trimolybdenum silicide (#223), substrate-free layer, 1.41 nm thick, parallel to the (100) plane, projected on atom-centered spheres, transport at 300 K along the in-plane <100> axis of higher resistivity, slab of 11 atomic layers ending in Mo/Si planes on both sides | DFT (r2SCAN) | fraction of the ballistic conductance carried by layer 1 from the top (Mo/Si): 15.8 % | fraction of the ballistic conductance carried by layer 2 from the top (Mo): 5.8 % | fraction of the ballistic conductance carried by layer 3 from the top (Mo/Si): 7.3 % | fraction of the ballistic conductance carried by layer 4 from the top (Mo): 4.4 % | fraction of the ballistic conductance carried by layer 5 from the top (Mo/Si): 10.7 % | fraction of the ballistic conductance carried by layer 6 from the top (Mo): 5.9 %
unmodified TiC (100) surface, ordered monolayer of the thiol C8H18S (R-SH → RS* + ½ H2, R = octyl), packing density 4.29 molecules/nm², 2 per supercell | r²SCAN+rVV10 on rev-vdW-DF2 geometries (remark: not checked against measurements) | monolayer formation energy per molecule from the uncoated substrate and the vapor (negative values favorable): -1.32 eV | substrate work function before coating: 4.55 eV
alpha-quartz germanium dioxide, (Al_Ge + Si_Ge) complex, q = 0, S = 1/2, approximately C1 symmetry | hybrid DFT (HSE06) (remark: HSE06, which gave the structure, may spread the hole too far) | spin population summed over all Al atoms: -0.01 electrons | spin population summed over all Ge atoms: -0.01 electrons | spin population summed over all O atoms: 1.02 electrons | spin population summed over all Si atoms: 0.00 electrons
(0001)-oriented β-Si3N4 with surface concentrations of 6.0 × 10¹⁴ NH2/cm² and 6.0 × 10¹⁴ NH/cm², Cl atom (in a molecule with no bond to the surface; bonded to Cl; accepting an H bond from N) of intact adsorbed Cl2, θ = 0.67 nm⁻² | PBEsol ΔSCF on r²SCAN+rVV10 geometries (remark: not checked against measurements; less sure, as electrons probably drifted into a level that the hole pulls down; a charge-transfer final state, so the main line may lie higher) | Cl 2p3/2 binding energy minus that of Cl bonded to Cl in gaseous Cl2: -4.41 eV
N(CH3)2 ligand loss from adsorbed Al(N(CH3)2)3, Al(N(CH3)2)3* → Al(N(CH3)2)2* + N(CH3)2*, on the Al-terminated NiAl(100) surface | rev-vdW-DF2 (remark: this method missed its lab check) | activation energy (Ea) relative to the adsorbed reactant state: 0.66 eV | apparent activation energy relative to the gas-phase reactant: -2.74 eV
CdTe (F-43m), in compression along [111], other stresses relaxed | DFT (r2SCAN) | (V − V0)/V0 at 0.8% strain in compression: -0.3 % | (V − V0)/V0 at 2% strain in compression: -0.9 % | (V − V0)/V0 at 4% strain in compression: -1.7 % | (V − V0)/V0 at 6% strain in compression: -2.6 % | (V − V0)/V0 at 8% strain in compression: -3.5 % | (V − V0)/V0 at 10% strain in compression: -4.4 %
β-Ga2O3 (C2/m), Li on Ga's site next to Si on Ga's site, charge +1, spin 1, on the Ga site with 4 O at a mean 1.84 Å and the Ga site with 4 O at a mean 1.84 Å, about C1 symmetry, nucleus: O with 2 Ga at 1.90 to 2.01 Å and 1 Li at 1.95 Å, 2.95 Å from the atom with the most spin | hybrid DFT (HSE06) | principal component of A(¹⁷O) with the smallest absolute value: 33.0 MHz | ¹⁷O A-tensor eigenvalue of intermediate magnitude: 33.6 MHz | oxygen-17 hyperfine interaction tensor eigenvalue farthest from zero: -157 MHz | core correction A1c to the ¹⁷O Fermi-contact hyperfine coupling: 54.3 MHz
elementary step N2H4* → NH2NH* + H* on PF3-covered Ir(111) with 2.9 preadsorbed PF3 per nm², slab cell with a surface area of 1.03 nm² | harmonic transition-state theory on optB88-vdW//rev-vdW-DF2 (remark: the same calculation in rev-vdW-DF2 missed its lab check on clean surfaces' barriers; any barrier to entering the layer is left out) | log10 of the unblocked reaction probability per gas-surface encounter at 300 °C (no blocking by the layer): 0.0
aqueous conversion of [Pb(H3SiO4)(OH)(H2O)2] (seesaw, singlet, ligand bound by 1 O, protonated at O ×3) to [Pb(H3SiO4)(OH)(H2O)] (trigonal pyramidal, singlet, ligand bound by 1 O, protonated at O ×3), balanced by liquid water; ligand, in any protonation state: silicate | r²SCAN-D4/SMD//B3LYP-D4 with no outer waters (remark: not checked against measurements) | Gibbs energy change under standard-state conditions at 25 °C: -2.8 kJ/mol
a single Fe adatom at a close-packed step of Cu(100) | transition-state theory on PBEsol with r²SCAN+rVV10's prefactor (remark: the same calculation in r2SCAN+rVV10 missed its lab check on barriers) | hopping rate per path along the step edge, at its foot, at 25 °C: 470000 s⁻¹ | hopping rate per path along the step edge, at its foot, at 100 °C: 1.1e+07 s⁻¹ | hopping rate per path along the step edge, at its foot, at 250 °C: 3.8e+08 s⁻¹ | hopping rate per path along the step edge, at its foot, at 400 °C: 2.8e+09 s⁻¹
amorphous fluorinated silicon oxide (SiOF) with 7 at.% fluorine (simulation cell Si36F8O68), reaction Si-O + HBr → Si-Br + H-O of one molecule with one Si-O bond, at a typical Si–O–Si linkage of 142°, breaking bond 1.62 Å, target Si bonded to 4 O, leaving O to 2 Si | rev-vdW-DF2 on r²SCAN+rVV10 geometries (remark: barely checked against measurements; the glass is a bond-switching model; probably about 0.2 eV too low, to judge by coupled cluster on molecules; the highest of 2 saddles) | transition state energy ETS (referenced to the free gas and pristine glass): 1.76 eV | transition-state energy above the molecule's lowest state beside the bond: 2.17 eV
Ni2Al3 (#164), Ir diffusion by exchange with a vacancy, substitutional on the Ni site, paired with V_Ni | RPBE on r²SCAN geometries (remark: not checked against measurements) | Eb(solute–vacancy), with Eb > 0 for attraction: 0.09 eV